Calculated properties

Q: What does PET-MAD-S 1.6+D3(BJ) (machine-learned potential) give for SiTeS4 (P2/m)?
A: The isotropic shear modulus μ (Hill approximation) is 22.52 GPa, the modulus of elasticity (Hill average) is 55.92 GPa and the isotropic Poisson ratio (VRH) is 0.241.

Task: estimate the DFT-r2SCAN result for BaNb2O6 (C2/m, monoclinic).
Answer: maximum zone-centre vibrational frequency of the computational cell 850.0 cm^-1

Q: What does DFT-r2SCAN give for Pb4Bi (P-3m1, trigonal) (remark: without LO-TO splitting)?
A: The highest Γ-point phonon frequency is 57 cm^-1.

Q: What does DFT-r2SCAN give for NbAu5 (Cmmm, orthorhombic) (uniaxially strained by -2.4% along [001])?
A: The volume per atom is 17.6 Å^3/atom.

Q: What does HLE17 give for Rb2NaAgTiTe4 (C222, orthorhombic)?
A: The harmonic average of the effective mass of holes over crystal directions is 0.867 m_0.

Q: What does optB88-vdW give for Na2HgSnCl6 (R3, rhombohedral) (remark: doubtful: it includes the strain energy of another functional's geometry)?
A: The formation enthalpy is -1.40 eV/atom.

Task: estimate the DFT (LDA) result for Ta2NbAsN2 (Amm2, orthorhombic).
Answer: density of states N(E) averaged over approximately EF ± 0.2 eV 0.097 states/eV per atom

Q: What does DFT-HSE06 give for CaLa2VO6 (R-3, rhombohedral)?
A: The largest local spin magnetic moment μ_spin is 0.836 μ_B.

Q: What does DFT-r2SCAN give for Na2BaSrBi2 (P-4m2)?
A: The lowest zone-centre optic mode frequency (negative when imaginary) is 44.15 cm^-1.

Q: What does DFT (LDA) give for antifluorite Na2S?
A: The theoretical energy gap is 2.48 eV.

Q: What does RPA@r2SCAN give for Hf2SnC (R3m, rhombohedral)?
A: The formation enthalpy is -0.80 eV/atom.

Q: What does DFT-PBEsol give for HfTiTaSn (P4mm, tetragonal)?
A: The Debye temperature from elastic wave velocities is 277.3 K.

Q: What does vdW-DF3-opt2 give for ZrAl2 (P6/mmm, hexagonal) (uniaxially strained by -4.5% along [1-100]) (remark: doubtful)?
A: The E_strained − E_unstrained is 22.05 meV atom⁻¹.

Task: estimate the N12 result for Ta2RuAl3 (R-3m, rhombohedral).
Answer: density of states N(E) averaged over approximately EF ± 0.2 eV 0.781 states/eV per atom

Task: estimate the N12 result for Li2AlRhO4 (P2/m, monoclinic).
Answer: lowest zone-centre optic mode frequency (negative when imaginary) 171.9 cm^-1

Q: What does HSEsol give for ZnYSn2 (P4/mmm, tetragonal)?
A: The incompressibility is 72 GPa.